* clean Cu(111) surface, C atom (in CH3; bonded to 3 H, and to 3 Cu of the surface; one of 2 alike) of the adsorbed product of the step AlMe* → Al* + Me* (earlier: AlMe3 monomer dissociates at its bond to Me, then the fragment gives Me to the face), surface coverage 1.14 nm⁻²: PBEsol ΔSCF on r2SCAN+rVV10 geometries (remark: not checked against measurements; the product may have lower forms) vacuum-referenced C 1s BE shift (adsorbate-free substrate's work function added) from the vapor-phase AlMe3 value for C with bonds to 3 H and Al -0.85 eV
* bare monoclinic HfO2(-111), C atom (in CF; bonded to F, and to O and Hf of the surface) of reacted CF2 (split into CF (on Hf and O) and F (on Hf)), coverage 0.76 per nm²: HSE06 ΔSCF on r2SCAN+rVV10 geometries (remark: not checked against measurements; other products may be lower; less sure, as electrons probably drifted into a level that the hole pulls down) ΔBE(C 1s) vs. gas-phase CF₂ (reference C bonded to 2 F) -4.51 eV
* α-cristobalite SiO₂(101) surface with 4.9 single silanol groups per nm², C atom (in C3H8Si; bonded to 3 H and Si; one of 2 alike) of the adsorbed product of the step O-SiMe3* + H → O-SiMe2(CH2)* + H2 (earlier: SiMe3(NMe2) binds at O-H and loses NMe2 as HNMe2), surface coverage 0.61 nm⁻²: HSE06 ΔSCF on r2SCAN+rVV10 geometries (remark: not checked against measurements; the product may have lower forms) C 1s core-electron binding energy (CEBE) relative to that of C with 3 H and one Si as bonded neighbours in the free Me3SiNMe2 molecule 0.07 eV
* hydroxylated α-Al2O3(1-102), with 4.1 terminal OH and 4.1 bridging OH per nm², C atom (bonded to H and 2 C; one of 5 alike) of intact adsorbed aniline, coverage 0.82 per nm²: r2SCAN ΔSCF on r2SCAN+rVV10 geometries (remark: not checked against measurements) C 1s binding energy shift referenced to the C bonded to H and 2 C in gas-phase C6H5NH2, average of 5 such atoms -0.22 eV, initial-state part of the C 1s shift (relative to C bonded to H and 2 C in gaseous aniline, a mean over 5 such atoms) 0.68 eV, final-state (screening) part of the C 1s shift (relative to C bonded to H and 2 C in gaseous aniline, a mean over 5 such atoms) -0.90 eV
* (0001)-oriented wurtzite-phase ZnO, surface-hydroxylated to 5.6 bridging OH groups/nm², C atom (in C6H18N3Zr; bonded to 3 H and N; one of 6 alike) of the adsorbed product of the step O-H* + Zr(NMe2)4 → O-Zr(NMe2)3* + HNMe2, surface coverage 0.92 nm⁻²: PBEsol ΔSCF on r2SCAN+rVV10 geometries (remark: not checked against measurements; the slab has an unscreened polarization field; the product may have lower forms) C 1s BE shift relative to the average over 8 C atoms with 3 H and one N neighbor in free Zr(NMe2)4 molecules -2.26 eV
* 4H-SiC in P63mc, Os on Si's site, 4H polytype, charge 0, on the Si site with 4 C at 1.89 to 1.90 Å, atom: C with 3 Si at 1.88 Å and 1 Os at 1.99 Å, 2.0 Å from the defect: r2SCAN ΔSCF (remark: such values missed their lab check) C 1s core-level shift relative to the same site in the perfect crystal 0.12 eV, C 1s BE shift referenced to the mean over C sites in the pristine host 0.15 eV, initial-state term of ΔEB(C 1s) (defective minus perfect crystal, same site) 0.38 eV, ΔEB(C 1s) due to final-state effects (vs. the same site in the pristine host) -0.26 eV
* Ru(0001) surface with a monolayer of hydrogen adsorbed at fcc hollow sites, C atom (in a molecule with no bond to the surface; bonded to H, 2 C and Ru; one of 8 alike) of intact adsorbed Ru(EtCp)2, surface coverage 0.99 nm⁻²: RPBE ΔSCF on r2SCAN+rVV10 geometries (remark: not checked against measurements; the hole is probably overscreened in this small cell) core-level C 1s binding-energy shift (relative to C bonded to H, 2 C and Ru in gaseous Ru(EtCp)2, a mean over 8 such atoms, after adding the adsorbate-free surface's work function) -0.54 eV
* bare TiN(100), C atom (in C11H10Co2O5; bonded to 2 C and 2 Co) of the adsorbed product of the step CCTBA → CO* + C11H10Co2O5* (CCTBA dissociates at its Co-C bond), coverage 0.86 per nm²: RPBE ΔSCF on r2SCAN+rVV10 geometries (remark: not checked against measurements; the product may have lower forms; a charge-transfer final state, so the main line may lie higher) core-level C 1s binding-energy shift (relative to C bonded to 2 C and 2 Co in gaseous CCTBA, after adding the adsorbate-free surface's work function) -3.27 eV
* hydroxylated (0001) surface of hexagonal La₂O₃ with 10.0 OH groups per nm², C atom (bonded to H and 2 C; one of 5 alike) of intact adsorbed aniline, surface coverage 0.83 nm⁻²: r2SCAN ΔSCF on r2SCAN+rVV10 geometries (remark: not checked against measurements; one of several forms of this termination; the surface is metastable, as it has a lower form; a bond of the surface opens; a little less sure, as it converged slowly) C 1s binding energy shift referenced to the C bonded to H and 2 C in gas-phase C6H5NH2, average of 5 such atoms -0.98 eV, final-state (screening) part of the C 1s shift (relative to C bonded to H and 2 C in gaseous aniline, a mean over 5 such atoms) -1.14 eV